Task: estimate the harmonic transition-state theory on rev-vdW-DF2 result for the reaction Ru(EtCp)(dmpd)* + H* → Ru(EtCp)* + Hdmpd* on Ru(10-11) (Hdmpd: 2,4-dimethyl-1,3-pentadiene, dmpd: 2,4-dimethylpentadienyl) (remark: this method missed its lab check on barriers; the path may rise further; only an estimate, as no saddle converged).
Answer: common logarithm of the rate constant of the forward reaction in s⁻¹ per site, at 200 °C and unit coverages 3.7, common logarithm of the rate constant of the forward reaction in s⁻¹ per site, at 300 °C and unit coverages 5.3, common logarithm of the rate constant of the forward reaction in s⁻¹ per site, at 400 °C and unit coverages 6.4 and log10 of the reverse rate coefficient in s⁻¹ per surface site at 300 °C, for unit coverages of the reacting species -18.7

Q: What does PBE0-D3(BJ)/SMD//B3LYP-D4 with no outer waters give for the aqueous equilibrium [Cr(H2O)6]³⁺ + HPO4²⁻ ⇌ [Cr(HPO4)(H2O)5]⁺ + H2O (ligand, in any protonation state: phosphate) (remark: the same calculation in ωB97M-V/SMD missed its lab check; the method's mean absolute error on like measurements is 8.8 log units)?
A: The log K for binding at 25 °C is 27.3.

Task: estimate the r²SCAN on HSE06 geometries result for the V_O-F_O complex in baddeleyite (zirconium oxide) (charge 0, spin 1/2, on the O site with 4 Zr at a mean 2.21 Å and the O site with 3 Zr at a mean 2.09 Å, about C1 symmetry, nucleus: Zr with 6 O at 2.04 to 2.31 Å, 3.33 Å from the atom with the most spin) (remark: hardly checked against measurements for such a metal; the orbital term is left out, and may be large; the isotropic part lacks core polarization; in a test radical the isotropic part was over 25% off the all-electron value).
Answer: ⁹¹Zr anisotropic hyperfine coupling constant b (A∥ = a + 2b) 2.95 MHz

Task: estimate the PBE0-D3(BJ)//ωB97X-D3(BJ) result for gaseous RhCl(NH2) (name: amidochlororhodium) (remark: not checked against measurements; a ground state's spin is unsure).
Answer: ionization energy without geometry relaxation 8.79 eV, adiabatic IE 8.59 eV, EA_v 1.72 eV and EA_ad 2.32 eV

Task: estimate the PBE0-D3(BJ)//ωB97X-D3(BJ) result for the gas-phase dissociative ionization e⁻ + SiH(NH2)3 → Si(NH2)3 + H⁺ + 2 e⁻ (remark: not checked against measurements).
Answer: Eth (thermochemical, 0 K) 17.46 eV

Task: estimate the r²SCAN-D4//ωB97X-D3(BJ) result for the gas-phase dissociative ionization e⁻ + BHMe2 → BHMe + CH3⁺ + 2 e⁻ (remark: not checked against measurements).
Answer: Eth (thermochemical, 0 K) 14.29 eV

Task: estimate the r²SCAN-D4/SMD//B3LYP-D4 with 12 explicit outer waters result for the aqueous equilibrium [TeO(OH)5]⁻ + H3PO4 ⇌ [Te(HPO4)(OH)5]⁻ + H2O (ligand, in any protonation state: phosphate) (remark: not checked against measurements, and ωB97M-V/SMD's mean absolute error on binding constants is 1.8 log units).
Answer: log Keq at 25 °C -2.1

Q: What does r²SCAN on r²SCAN+rVV10 geometries give for one Xe atom in hydrogenated amorphous carbon (a-C:H) with 36% H (modelled as C96H54) (at one cell's lowest site, centred 2.94 Å from the nearest atom of the undisturbed glass, closest contact Xe to H 2.96 Å) (remark: not checked against measurements; the glass is a bond-switching model)?
A: The dissolution energy (referenced to the free gas, negative if favorable) is -0.03 eV.

Q: What does HSE06 on r²SCAN+rVV10 geometries give for TiO2 (anatase, 16 f.u.) with 2 of the Ti sites occupied by Bi and 1 of the O sites vacant (lowest-energy configuration in the search, zero-stress geometry, symmetry P-1) (remark: not checked against measurements; the anatase cell is partly reconstructed)?
A: The computed Eg is 3.06 eV.

Q: What does PBEsol at r²SCAN's lattice give for the H_i-C_O complex in α-aluminium oxide (charge -1, C1 symmetry, local vibrational mode: the 3rd highest of 4, an asymmetric Al-C-Al stretch) (remark: its lab check passed, but had no case like this)?
A: The ω_harm is 1004 1/cm.

Task: estimate the DFT-PBEsol result for a stack of C11b MoSi2(110) (bottom), 11 atomic layers of N-terminated rocksalt TiN(111) (middle) and C11b MoSi2(110) (top) (lowest layer named first, shared in-plane supercell holding 3:7:3 surface cells, peak strain 0.8%, angle between close-packed rows across the lower interface 19°, across the upper 19°) (remark: the same calculation in r2SCAN missed its lab check; an idealized interface).
Answer: work of adhesion between TiN and upper MoSi2 3.16 J/m2

Q: What does ωB97M-V/SMD//B3LYP-D4 with no outer waters give for aqueous [SbF2(OH)3]²⁻ (roughly square pyramidal, singlet)?
A: The min. Sb-F Wiberg bond order (WBO) is 0.22, the maximum Sb–F bond order (Wiberg) is 0.24, the WBI_min(Sb–OH) is 0.54 and the maximum Sb–OH Wiberg bond index is 0.63.

Task: estimate the r²SCAN-D4//ωB97X-D3(BJ) result for the gas-phase dissociative electron attachment e⁻ + SiF3(SMe) → SiF2(SMe)⁻ + F (remark: not checked against measurements).
Answer: Eth (thermochemical, 0 K) 4.70 eV

Q: What does TASK on r²SCAN geometries give for bulk SnO2 (P42/mnm) in which H substitutes for 3.12 mol% of the O (dopant density 1.7×10²¹ cm⁻³) (periodically repeated neutral dopants, lattice constants fixed at the undoped r2SCAN values, no SOC) (remark: not checked against measurements; the mass is rough, as the band is strongly mixed)?
A: The ratio of doped to pristine band group velocity at the Fermi level, with supercell folding corrected for is 0.70.

Q: What does HSE06-D3(BJ)//r²SCAN+rVV10 give for the reaction O-H* + MoO2Cl2 → O-MoO2Cl* + HCl on a-WO3 with 4.1 OH/nm² (W native oxide model) (surface cell area 1.46 nm²) (remark: not checked against measurements; one patch of a glass that a learned potential made; other bonds change too)?
A: The adsorbed-product state energy with respect to the isolated reactants is -0.53 eV, the ΔE, separated reactants → separated products is -0.15 eV and the product desorption energy is 0.39 eV.

Task: estimate the detailed balance with unit sticking on rev-vdW-DF2 result for SiH4 adsorbed on Mo/Si-terminated tetragonal MoSi2(110) (remark: this method missed its lab check on binding energies).
Answer: common logarithm of the desorption rate coefficient k_des in s⁻¹ at 200 °C 1.9, common logarithm of the desorption rate coefficient k_des in s⁻¹ at 300 °C 4.3 and common logarithm of the desorption rate coefficient k_des in s⁻¹ at 400 °C 5.9

Task: estimate the r²SCAN+rVV10 result for monoclinic (P21/c) ZrO2 with La on 3.12% of the cation sites and Ta on 3.12% of the cation sites (stress-free, one quasi-random Zr30LaTaO64 cell).
Answer: mean La charge state from Bader partitioning, positive for electron loss 2.14 e, mean Zr charge state from Bader partitioning, positive for electron loss 2.68 e, mean Ta charge state from Bader partitioning, positive for electron loss 3.03 e and mean O charge state from Bader partitioning, positive for electron loss -1.34 e

Q: What does r²SCAN+rVV10 give for a C atom (in a molecule with no bond to the surface; bonded to H, 2 C and Hf; one of 5 alike) of intact adsorbed HfCp(NMe2)3 on SiO2(101) (α-cristobalite, single SiOH: 4.9 nm⁻²) (surface coverage 0.61 nm⁻²)?
A: The carbon–hydrogen bond length is 1.08 Å, the length of the C–C bond is 1.42 Å, the carbon–hafnium bond length is 2.53 Å and the Δz above the uppermost heavy atom of the adsorbate-free surface is 1.3 Å.

Task: estimate the r²SCAN+rVV10 result for zinc blende AlN with Sr on 4.17% of the cation sites and Sn on 4.17% of the cation sites (stress-free, one quasi-random Al44Sr2Sn2N48 cell).
Answer: ECN(N) 3.8 and mean bond length of nitrogen atoms 1.904 Å

Q: What does r²SCAN+rVV10 give for the band of the O-H stretch of weakly hydrogen-bonded OH bonded to two Hf (one mode per cell) at the reacting site after the step O-H* + HfI4 → O-HfI3* + HI on hydroxylated m-HfO2(-111) surface (OH coverage: 2.3 nm⁻² terminal, 2.3 nm⁻² bridging) (1.3 nm² surface cell) (remark: such values missed their lab check in r2SCAN+rVV10; the product may have lower forms)?
A: The harmonic vibrational wavenumber ν̃ is 3609 1/cm and the harmonic wavenumber after deuteration (H → D) is 2625 1/cm.

Q: What does r²SCAN+rVV10//rev-vdW-DF2 give for CHCHC adsorbed on the Rh(111) surface precovered with 3.0 × 10^14 I atoms/cm² (supercell area of 1.01 nm²) (remark: the same calculation in rev-vdW-DF2 missed its lab check on clean surfaces; the slab's lower magnetic state isn't used)?
A: The formation energy (reference species: CH4(g), H2(g)) is 3.49 eV and the ΔΔE_ads vs. clean surface (positive = weaker binding) is 0.17 eV.

Task: estimate the rev-vdW-DF2 result for the reaction cyclo[CH2CHCHCHCHCH]* → C6H6* + H* on Mo(111).
Answer: r(C···H) of the scissile bond in the transition structure 1.54 Å, rigid-slab imaginary frequency at the first-order saddle point, given as a positive number 833 1/cm, net charge on the adsorbate at the saddle point (Bader partitioning) -1.16 e and ΔE_ZPE‡ for the forward reaction -0.15 eV

Q: What does r²SCAN+rVV10 give for a 4-layer stack of WS2 in AbA BcB CaC AbA stacking (sites lettered from the bottom, anions in capitals, in an applied vertical field D/ε0, positive upward, atoms held fixed, steps are vacuum above minus below, without the applied field's own drop) (remark: not checked against measurements)?
A: The step in electrostatic potential at an applied E-field of -2 V nm⁻¹ is -4245.0 mV, the step in electrostatic potential at an applied E-field of -1 V nm⁻¹ is -2203.7 mV, the step in electrostatic potential at an applied E-field of -0.4 V nm⁻¹ is -978.7 mV, the step in electrostatic potential at an applied E-field of 0 V nm⁻¹ is -162.1 mV, the step in electrostatic potential at an applied E-field of 0.4 V nm⁻¹ is 654.5 mV and the step in electrostatic potential at an applied E-field of 1 V nm⁻¹ is 1879.2 mV.

Task: estimate the DFT-r2SCAN result for an In atom (bonded to 6 O; 3.76 Å from the defect) at an O vacancy holding one H (charge -1; as H on metal; the missing O was bonded to 1 In, 1 Ga and 1 Zn; nearest metals In at 1.8 Å, Zn at 1.9 Å, Ga at 2.1 Å, In at 2.7 Å and In at 3.5 Å) in InGaZnO4 in the amorphous phase (remark: not checked against measurements; a learned potential made the glass; it may ionize in a larger cell; metals trap two of the electrons, and in HSE06 such forms are almost never as stable as charge +1; without the cell's charged background, about 0.2 eV higher per unit of positive charge; with the core hole its sign may differ).
Answer: initial-state chemical shift of the In 1s binding energy from its mean in the defect-free film -0.01 eV and initial-state In 1s core-level shift (CLS) from the same atom's binding energy in the pristine structure -0.14 eV